Calculated properties

According to r²SCAN+rVV10, Cu<sub>4</sub>HfTe<sub>4</sub> (I-42m) has a theoretical density of 7.19 g/cc, an energy relative to the most stable decomposition products of 54 meV atom⁻¹ and a cohesive energy (E<sub>coh</sub>) of 4.02 eV per atom.

At the PBEsol level, BiVO<sub>4</sub> (P3<sub>2</sub>21) shows a theoretical density of 5.17 g/cc and an energy relative to the most stable decomposition products of 41 meV atom⁻¹. Experiment gives BiVO4 (pucherite, Pbcn) a density of 6.57 g/cm³ (calculated from X-ray cell).

According to r2SCAN, Lu<sub>2</sub>Cr<sub>2</sub>WO<sub>12</sub> (Fddd) has a theoretical density of 5.77 g/cc, an energy relative to the most stable decomposition products of 12 meV atom⁻¹ and a cohesive energy (E<sub>coh</sub>) of 5.96 eV per atom.

According to r2SCAN, Pt<sub>3</sub>Ge (Cmcm) has a theoretical density of 16.80 g/cc, an energy relative to the most stable decomposition products of 6 meV atom⁻¹, a cohesive energy (E<sub>coh</sub>) of 5.54 eV per atom and a DOS at the Fermi level of 0.39 per eV per atom.

According to r2SCAN, Ti<sub>5</sub>TcO<sub>12</sub> (P-42<sub>1</sub>m) has a theoretical density of 4.64 g/cc, an energy relative to the most stable decomposition products of 12 meV atom⁻¹ and a cohesive energy (E<sub>coh</sub>) of 6.58 eV per atom.

At the r2SCAN level, Y<sub>2</sub>HfGeN<sub>2</sub> (P6<sub>3</sub>/mmc) shows a theoretical density of 7.82 g/cc, an energy relative to the most stable decomposition products of 172 meV atom⁻¹, a cohesive energy (E<sub>coh</sub>) of 6.15 eV per atom and a DOS at the Fermi level of 0.31 per eV per atom.

At the r²SCAN+rVV10 level, Ra<sub>5</sub>PS<sub>3</sub> (Cm) shows a theoretical density of 5.72 g/cc, an energy relative to the most stable decomposition products of 62 meV atom⁻¹, a cohesive energy (E<sub>coh</sub>) of 4.12 eV per atom and a DOS at the Fermi level of 0.21 per eV per atom.

According to r2SCAN, TiBe<sub>2</sub>C<sub>2</sub> (Pnnm) has a theoretical density of 3.27 g/cc, an energy relative to the most stable decomposition products of 394 meV atom⁻¹, a cohesive energy (E<sub>coh</sub>) of 5.67 eV per atom and a DOS at the Fermi level of 0.13 per eV per atom.

At the r²SCAN+rVV10 level, CsC<sub>7</sub>Bi<sub>3</sub> (P-6) shows a theoretical density of 5.46 g/cc, a cohesive energy (E<sub>coh</sub>) of 5.72 eV per atom and a DOS at the Fermi level of 0.35 per eV per atom.

According to r2SCAN, Li<sub>4</sub>GeSiO<sub>6</sub> (Pmn2<sub>1</sub>) has a theoretical density of 3.06 g/cc, an energy relative to the most stable decomposition products of 6 meV atom⁻¹ and a cohesive energy (E<sub>coh</sub>) of 5.09 eV per atom.

At the r2SCAN level, Mo<sub>25</sub>As<sub>19</sub> (Cm) shows a theoretical density of 8.43 g/cc, an energy relative to the most stable decomposition products of 59 meV atom⁻¹, a cohesive energy (E<sub>coh</sub>) of 4.68 eV per atom and a DOS at the Fermi level of 0.46 per eV per atom.

At the r²SCAN+rVV10 level, Hg<sub>3</sub>SeS<sub>2</sub> (Cc) shows a theoretical density of 7.73 g/cc, an energy relative to the most stable decomposition products of 38 meV atom⁻¹ and a cohesive energy (E<sub>coh</sub>) of 2.05 eV per atom.

At the r²SCAN+rVV10 level, Sr<sub>3</sub>GeSe<sub>4</sub> (I-43m) shows a theoretical density of 4.72 g/cc, an energy relative to the most stable decomposition products of 90 meV atom⁻¹ and a cohesive energy (E<sub>coh</sub>) of 4.35 eV per atom.

According to r2SCAN, RhIrSb (Pnma) has a theoretical density of 14.29 g/cc, a cohesive energy (E<sub>coh</sub>) of 5.13 eV per atom and a DOS at the Fermi level of 0.557 per eV per atom.

At the r2SCAN level, V4Au2C3 (P-6m2) shows a theoretical density of 10.27 g/cc, an energy relative to the most stable decomposition products of 42 meV atom⁻¹, a cohesive energy (E<sub>coh</sub>) of 5.84 eV per atom and a DOS at the Fermi level of 0.43 per eV per atom.

According to r2SCAN, half-Heusler HfIrBi (F-43m) has a theoretical density of 14.57 g/cc, an energy relative to the most stable decomposition products of -3 meV atom⁻¹, a cohesive energy (E<sub>coh</sub>) of 5.96 eV per atom and a DOS at the Fermi level of 0.00 per eV per atom.

At the r²SCAN+rVV10 level, ReN<sub>2</sub>H (P3m1) shows a theoretical density of 10.09 g/cc, a cohesive energy (E<sub>coh</sub>) of 5.25 eV per atom and a DOS at the Fermi level of 0.018 per eV per atom.

According to SCAN, zincblende GaAs (F-43m) has a theoretical density of 5.30 g/cc. In the lab, it shows a density of 5.317 g/cm³ (zinc-blende, X-ray density from lattice constant).

According to r2SCAN, Sc2ReSi2 (P4/mbm) has a theoretical density of 6.68 g/cc, a cohesive energy (E<sub>coh</sub>) of 5.75 eV per atom and a DOS at the Fermi level of 0.388 per eV per atom.

At the r2SCAN level, Ce<sub>2</sub>HfO<sub>5</sub> (C2/c) shows a theoretical density of 7.57 g/cc, an energy relative to the most stable decomposition products of 51 meV atom⁻¹ and a cohesive energy (E<sub>coh</sub>) of 7.28 eV per atom.

According to r2SCAN, Ag<sub>3</sub>As<sub>2</sub>O<sub>7</sub> (C2/c) has a theoretical density of 5.27 g/cc, an energy relative to the most stable decomposition products of 16 meV atom⁻¹ and a cohesive energy (E<sub>coh</sub>) of 3.71 eV per atom.

According to r2SCAN, Sr<sub>2</sub>ZrSnO<sub>6</sub> (P2<sub>1</sub>/c) has a theoretical density of 5.89 g/cc, an energy relative to the most stable decomposition products of -15 meV atom⁻¹ and a cohesive energy (E<sub>coh</sub>) of 6.01 eV per atom.

According to r2SCAN, BaCeO<sub>2</sub>(O<sub>2</sub>) (P4<sub>2</sub>/mmc) has a theoretical density of 6.11 g/cc, an energy relative to the most stable decomposition products of 54 meV atom⁻¹ and a cohesive energy (E<sub>coh</sub>) of 5.74 eV per atom.

At the r2SCAN level, SrZn<sub>12</sub> (I4/mmm) shows a theoretical density of 7.02 g/cc, an energy relative to the most stable decomposition products of 81 meV atom⁻¹, a cohesive energy (E<sub>coh</sub>) of 1.64 eV per atom and a DOS at the Fermi level of 0.22 per eV per atom.